DFT results

| compound | system | method | remark | ΔBE(Hf 4f7/2) vs. the substrate peak [eV] |
|---|---|---|---|---|
| bare monoclinic HfO2(001) | surface Hf atom (bonded to 5 O, and to Cl of the adsorbate; 0.9 Å below the adsorbate-free surface's top heavy atom) beside intact adsorbed Si2Cl6, coverage 0.95 per nm² | HSE06 ΔSCF on r²SCAN+rVV10 geometries | its lab check passed, but had no case like this; the surface is metastable, as it has a lower form; at best metastable, as a reacted form is lower; less sure for a transition metal in a compound | 0.18 |